DFT results

r2SCAN meta-GGA predicts that a random alloy of Al0.633Sc0.367N (P63mc) has a volume per atom of 11.7 Å^3/atom.
r2SCAN meta-GGA predicts that the (110) surface of BiInO3 (C2/c) (ending in half a plane of In over O) has a surface relaxation Δz of the outer In atoms (relative to the slab center, outward positive) of -0.57 Å.
HSE06 hybrid DFT predicts that the Ga_{In}-F_{i} associate in bixbyite In2O3 (Ia-3) (remark: Ga_In–F_i(+1) can rearrange into a lower defect; Ga_In–F_i(+1) is lower with its parts further apart; Ga_In–F_i can rearrange into a lower defect) has an ε(+/0) − E_v of 0.27 eV and an E_c − ε(+/0) of 2.33 eV.
r2SCAN with HSE06 band edges gives S_{i} in Al5As3S3 (Pmm2) (at the chemical potential limit most favorable to the defect) (remark: further charges may be stable) a formation energy (charge 0, Fermi level at VBM) of 2.49 eV, a formation energy (charge -1, Fermi level at VBM) of 5.02 eV and a formation energy (charge -2, Fermi level at VBM) of 6.26 eV.
r2SCAN meta-GGA gives the LuTaO4 (101) surface (I41/a) (terminated by O over Lu) a surface energy σ of 1.20 J m-2.
r2SCAN with HSE06 band edges predicts that Va_{O} in BaSr2O3 (Immm) (crystallographic site 2d, (x, y, z) = (0.5, 0, 0.5)) (remark: further charges may be stable) has an unpaired-spin count for q = +2 of 0.00 and an unpaired-spin count for q = +1 of 1.
r2SCAN meta-GGA gives a configurationally random alloy of ZrZnV (Fd-3m) a mean separation between nearest-neighbor zinc atoms of 2.60 Å, an average zinc–vanadium nearest-neighbour (NN) separation of 2.66 Å and a mean separation between nearest-neighbor vanadium atoms of 2.56 Å.
r2SCAN+rVV10 gives HgCdTe2 (Pbcn) a theoretical smallest direct gap including spin–orbit coupling (SOC) of 0.82 eV.
HSE06 hybrid DFT predicts that the (01-15) surface of Sr4AgF10 (R-3m) (ending in 5 F over Sr4Ag, from the bulk band edges) has an IP of 7.49 eV.
r2SCAN with HSE06 band edges gives H_{i} in V2O3(SeO4)2 (C2/c) (chemical potentials set by the host's decomposition products) a formation energy ΔE_f with the Fermi level at the center of the bandgap of 0.19 eV.
r2SCAN meta-GGA predicts that the h-ZrRuP (11-21) surface (terminated by RuP over Zr) has a work function Φ of 4.12 eV.
r2SCAN meta-GGA predicts that the L21 ThAu2In (111) surface (terminated by Au over Th) has a work function Φ of 4.17 eV.